First-principles data

Task: estimate the r²SCAN result for the point defect V_N⁰ (site 2 of 2) in monoclinic FeN₆Ti₅ [C2/m] (36-atom host supercell) (remark: not the ground state).
Answer: mean outward shift of the defect site's first shell of neighbours 0.053 Å and largest shift of a host atom 0.139 Å

Q: What does GGA-PBEsol give for the point defect Ga_Ge in rhombohedral GeNTi₂ [R3̄m] (1 out of 7)?
A: The substitution energy is -0.1 eV.

Q: What does HISS give for FeRhS4 [P21/c]?
A: The density of states within about 0.4 eV of the Fermi level is 0.486 states/eV per atom.

Task: estimate the r²SCAN result for the (100) orthorhombic CdHg₃Te₅Zn surface [Imm2] (slab thickness = 9.1 Å).
Answer: electron affinity 4.1 eV

Q: What does PET-MAD-S 1.6 (machine-learned potential) give for the point defect Sb_Te (site 2 of 4) in rhombohedral HgTe₆Zn₅ [R3] (1 out of 12)?
A: The substitution energy is 1.4 eV.

Q: What does HISS give for the point defect V_O⁰ (next to 1 Bi, 1 In and 1 Ru) in orthorhombic BiIn₂O₈Ru [Cmmm] (24-atom host supercell) (remark: doubtful: the cells may be in different spin or electronic states, so their differences needn't come from the stated change)?
A: The net spin moment of the cell is 4.667 μB and the largest spin moment on one atom is 1.852 μB.

Task: estimate the HSE result for the point defect P_O (4-fold site) in monoclinic AuO₂Sr [C2/m] (1 out of 12).
Answer: lattice constant a 7.171 Å, lattice constant b 10.07 Å, lattice constant c 3.658 Å, mean distance from the doped site to its 2 nearest neighbours 2.248 Å and change in volume per atom 4.155 %

Q: What does SCAN+rVV10 give for the point defect Ga_B in orthorhombic B₂LaOs₂ [Fddd] (1 out of 12)?
A: The density of states within about 0.4 eV of the Fermi level is 0.435 states/eV per atom.

Q: What does HISS+SOC give for the (100) monoclinic Nb₃Ni₅Sb₅ surface [C2] (slab thickness = 4.6 Å) (remark: doubtful: it includes the strain energy of another functional's geometry)?
A: The surface energy is 1.6 J/m2.

Task: estimate the r²SCAN result for the (101̄0) rhombohedral F₆PdRu surface [R3̄] (slab thickness = 4.3 Å).
Answer: work function 7.4 eV

Q: What does HSE give for the (112̄0) trigonal RbSTl surface [P3m1] (slab thickness = 6.4 Å)?
A: The electron affinity is 2.0 eV.

Q: What does GGA-PBEsol give for the point defect Si_Al in hexagonal AlCu₂Hf [P6₃/mmc] (1 out of 8)?
A: The substitution energy is -0.1 eV.

Q: What does HSE give for the (010) double perovskite La₂LiNbO₆ surface (slab thickness = 5.8 Å)?
A: The surface energy is 1.0 J/m2.

Task: estimate the rev-vdW-DF2 result for the point defect Auᵢ⁰ in tetragonal AuPd₅Sr₈ [I4̄] (28-atom host supercell).
Answer: density of states within about 0.4 eV of the Fermi level 0.459 states/eV per atom

Q: What does HSE give for a (100) film of CaIrP (about 8 Å thick (on the ordered crystal's own axes), with La for the outermost Ca)?
A: The work function is 2.9 eV.

Task: estimate the GGA-PBEsol result for the point defect V_O⁰ (5-fold site) in tetragonal AgBa₂O₆Sb [I4/m] (50-atom host supercell).
Answer: calculated gap between filled and empty levels 0.190 eV

Task: estimate the optB86b-vdW result for the (110) monoclinic Sb₃Se₂Te₂ surface [C2/m] (slab thickness = 12.2 Å).
Answer: work function 4.3 eV

Task: estimate the r²SCAN result for the (112̄0) trigonal Co₃FePd₂ surface [P3m1] (slab thickness = 7.8 Å).
Answer: surface energy 1.9 J/m2

Task: estimate the GGA-PBEsol result for the point defect P_Bi (site 2 of 2) in rhombohedral BaBiO₃ [R3] (1 out of 8).
Answer: substitution energy -3.1 eV

Q: What does HSE give for the (010) surface of Be2Zn3SSe4 [Cm] (3.8 Å film)?
A: The ionization energy is 6.7 eV.

Q: What does OFR2 give for the point defect V_Ir⁰ (8-fold site) in tetragonal AgIr₃Sc₄ [P4/mmm] (32-atom host supercell)?
A: The density of states within about 0.4 eV of the Fermi level is 0.573 states/eV per atom.

Q: What does HSE give for the point defect C_O (next to 3 Al) in CaTi2O4-type Al₂MgO₄ (6.25% C substitution)?
A: The lattice constant a is 2.818 Å, the lattice constant b is 9.192 Å, the lattice constant c is 9.393 Å, the mean distance from the doped site to its 3 nearest neighbours is 2.032 Å and the change in volume per atom is 2.378 %.

Task: estimate the HSE result for the (100) tetragonal Ag₂MgS₄Ti surface [I4̄] (slab thickness = 14.1 Å).
Answer: calculated band gap 2.2 eV

Task: estimate the TASK result for a freestanding sheet of monoclinic Br₃Pd [C2/m] (3-layer) (remark: doubtful: the cells may differ in a second way, such as a distortion that only some of them made, so their differences needn't come from the stated change).
Answer: density of states within about 0.2 eV of the Fermi level 0.794 states/eV per atom